Simulation summary

crystal & symmetry & system & theory & calculated band gap E$_g$ [eV] & experiment \\
\hline
BiSbSTe$_2$ & R3m & - & PBE+D3(BJ) & 0.52 & - \\
Ca2TiSnO6 & I4/m & - & LDA+U & 2.96 & - \\
AlGa3Te2Se2 & P3m1 & - & LDA & 0.51 & - \\
L12 LaPd$_3$(111) surface & Pm$\bar{3}$m & 7.2 Å thick layer & optB88-vdW & 0.00 & bulk LaPd3 (Pm-3m): band gap 0 eV (a metal, no gap) \\